Simulation summary

* Ni3Mn3AsP2 [P-6]: SevenNet-l3i5 (machine-learned potential) (remark: not the ground state) Voigt–Reuss–Hill shear modulus 57.31 GPa, polycrystalline Young's modulus (Hill) 153.9 GPa, c11 237.9 GPa, c12 128.2 GPa, c13 128.3 GPa, c33 220.4 GPa
* Na2VNbO6 [Fm-3m]: DFT (PBEsol) Voigt–Reuss–Hill shear modulus 96.96 GPa, polycrystalline Young's modulus (Hill) 249.5 GPa, c11 356.8 GPa, c12 114.1 GPa, c44 83.42 GPa
* AlB2N3 [Cm], sheared by +1.2% between the [010] and [100] axes: rev-vdW-DF2 average nearest-neighbor distance 1.543 Å, d_min(B–first shell) 1.480 Å, maximum first-shell B–neighbour separation r_max 1.491 Å
* PtZrS4, ultrathin sheet: revPBE ionization potential (IP) 5.95 eV
* La2Cl3I3 [Amm2], -1.5% [100] uniaxial strain: PBE+D3(BJ) strain energy 1.079 meV atom⁻¹, σ_uniaxial (tensile > 0) -0.757 GPa
* hexagonal GaInO3 [P63/mmc]: DFT-LDA hole effective mass m_h* harmonically averaged over directions 1.574 m_e
* Bi8Pd3Gd4 [P-4m2]: PBE+U unit cell dimension a 4.651 Å, unit cell dimension c 19.00 Å
* ZrHf2S5Se [P3m1], +1.5% (0001) biaxial strain: HSE06@PBE calculated minimum direct band gap 2.247 eV
* CdSiAs2 [P3m1], at 2 GPa: DFT-LDA unit cell dimension a 3.959 Å, unit cell dimension c 6.729 Å, crystal density 5.278 g/cm³, average nearest-neighbor distance 2.369 Å; vs lab value: CdSiAs2 (chalcopyrite, I-42d) at ambient pressure: density = 5.12 g/cm³ (from lattice constants)
* LaMg7 [P4/mmm], -2% (001) biaxial strain: DFT-LDA (remark: doubtful) electronic density of states at the Fermi level N(E_F) 0.545 states/eV per atom
* InTe [P63/mmc], +1.5% uniaxial strain along [11-20]: PBE+D3(BJ) ⟨ε_⊥⟩ -0.378 %
* NiPtLiF6 [P42nm]: PBE+U maximum local spin moment 1.830 Bohr magnetons